formula & symmetry & case & theory & optical constant n at 193 nm & optical extinction coefficient at a wavelength of 193 nm \\
\hline
PtMnSe$_{2}$S$_{2}$ & P2/m & 4/4 superlattice & rev-vdW-DF2 & 1.543 & 1.382 \\
YSe$_{2}$ (yttrium diselenide) & Immm & - & revTPSS & 1.908 & 2.203 \\